Simulation summary

Crystal & Case & Functional & Result \\
\hline
gas-phase reaction Al(OH)Cl2 + H2O → Al(OH)2Cl + HCl & - & ωB97X-D3(BJ) & length of the first reactant's aluminum–chlorine bond undergoing reaction 2.07 Å; MBO(Al–Cl) for the reacting bond in the first reactant 1.25; Hirshfeld partial charge on the Al atom of the first reactant 0.61 e; internuclear distance of the reacting H–O bond in the second reactant 0.96 Å; Mayer bond order of the second reactant's reacting hydrogen–oxygen bond 1.00 \\
product adduct in the gas-phase ligand-exchange reaction of Ta(CH3)4Cl with Al(CH3)3 to give Ta(CH3)5 and Al(CH3)2Cl & spin-zero state & ωB97X-D3(BJ) & distance between the Al and Cl atoms that become bonded in the reaction 2.27 Å; Mayer bond index of the Al-Cl bond that the reaction creates 0.60 \\
gas-phase ligand exchange NiCp(NO) + AlCl3 → NiCl(NO) + AlCpCl2 & - & ωB97X-D3(BJ) & internuclear distance of the reacting Al–Cl bond in the second reactant 2.07 Å; Mayer bond order of the second reactant's reacting aluminum–chlorine bond 1.27; q_Hirshfeld(Al) in reactant 2 0.54 e \\